DFT results

compound, space group, functional, excess enthalpy over a mechanical mixture of Pna21 AgInSe2 and Pna21 AgInTe2 [meV per atom]
In4Ag4Te3Se5, "P1, No. 1", DFT-PBEsol, 8.801